{"compound": "GaVSe4", "space_group": "P-1", "method": "DFT-LDA", "remark": "doubtful: it includes the strain energy of another functional's geometry", "energy relative to the Pnc2 order [meV/atom]": -14.35}
{"compound": "MnZnF4", "space_group": "P-1", "method": "r²SCAN+rVV10", "remark": "not the ground state; doubtful: it includes the strain energy of another functional's geometry", "energy relative to the Pnc2 order [meV/atom]": 1.093}